Simulation summary

| crystal | space group | system | theory | remark | result | experimental value |
|---|---|---|---|---|---|---|
| Ga5KTe8 | I-4m2 | temperature: 300 | Boltzmann equation in PET-MAD, on a structure that the potential relaxed and DFT didn't | - | average phonon linewidth as a percentage of frequency at 300 K from a BTE calculation with a machine learning potential (MLP) 11.35 % | - |
| α-WO3 | P4/ncc | - | r²SCAN+U | - | electronic part of the relative permittivity (εel) 5.60; frequency of the lowest-lying optical mode -100 cm⁻¹; highest zone-centre phonon wavenumber with the longitudinal-optical (LO) correction 1079 cm⁻¹; greatest of the three principal refractive indices 2.50; largest principal value of Z*(W) 10.57 e | WO3 (P21/c): electronic permittivity = 5 (300 K) |
| Cr2MgO4 | Fd-3m | temperature: 300 | Boltzmann equation in r²SCAN+U | without scattering by spins | isotropically averaged lattice contribution to the thermal conductivity at 300 K (DFT+U, r2SCAN functional) 58.2 W/(m K); smallest principal value of the lattice thermal conductivity tensor at 300 K from the Boltzmann transport equation with r²SCAN+U 58.20 W/(m K); κ_lat anisotropy ratio (max/min) at 300 K from BTE calculations using r2SCAN with a Hubbard U correction 1.00 | - |
| Ti3ZrO8 | Pc | - | hybrid DFT (HSE06) | - | computed minimum direct band gap 4.20 eV; computed band-gap energy (incl. SOC) 4.20 eV; calculated density 4.48 g/cm3; E_hull (compound itself excluded from the hull) 36 meV per atom | - |